First-principles data

transition-state theory on r2SCAN+rVV10 (no better than guessing on published processes) run on Si(100)-(2×1), with one Cl on each dimer atom versus amorphous SiO2 with 4.1 OH per nm², initial uptake of SiCl4 with no inhibitor, precursor at 10 Pa (remark: this method missed its lab check on sticking probabilities; first steps on ideal surfaces, not a film's selectivity; one patch of a glass that a learned potential made; the limits are for a further step that takes 1 s or no time; the reference surface relaxed to a lower form; the slab has a lower form; this approach missed its lab check on selectivity) finished: log10 relative uptake rate (Cl-terminated Si vs. SiO2, 500 °C, lower limit) = -21.5, log10 relative uptake rate (Cl-terminated Si vs. SiO2, 600 °C, lower limit) = -20.5, high end of the range of log10(rate of uptake on Si with Cl termination / rate on SiO2) at 500 °C = -19.3, high end of the range of log10(rate of uptake on Si with Cl termination / rate on SiO2) at 600 °C = -16.9